compound, symmetry, functional, V/N [A^3/atom]
WBO4, I41/amd, r2SCANh, 8.8
LiCoGe2O6, "C2/c, No. 15", r2SCAN+U, 10.0
MnZrNb2O8, "P2, No. 3", r2SCAN+U, 11.9
TaWC2, "P6_3/mmc, No. 194", r²SCAN, 11.0
Fe2TaSi, "Fm-3m, No. 225", r²SCAN, 12.4
La5C2I9, "P-1, No. 2", r2SCAN+rVV10, 38.0
La2Zn3Al, "P6/mmm, No. 191", r²SCAN, 23.5
CsScSe2, "P6_3/mmc, No. 194", r2SCANh, 29.1
CsSr2Br5, I4/mcm, r2SCAN+rVV10, 33.8
Rb3SbO2Cl4, "P4/mbm, No. 127", r2SCAN+rVV10, 23.7
V2Te2I, "P3m1, No. 156", r2SCAN+rVV10, 27.7
Sc2RhSi2, "P4/mbm, No. 127", r²SCAN, 16.6